{"formula": "near-interfacial interstitial C in a stack of nitrided SiO2 on the polar faces of 4H-SiC", "case": "0.6 Å into the amorphous SiO2 from interface 2, the C face, (000-1), of 4H-SiC against nitrided SiO2, bonded to 1 C + 1 O at charge +2, bonded to 1 C + 1 O + 1 Si at charge -2", "xc": "hybrid DFT (HSE06)", "remark": "one site in one model", "net spin moment (charge state +2) [μB]": 0.00, "length of the C atom's shortest bond, to O (charge state +2) [Å]": 1.178, "intrinsic atomic orbital (IAO) charge of the C atom (charge state +2) [e]": 0.52}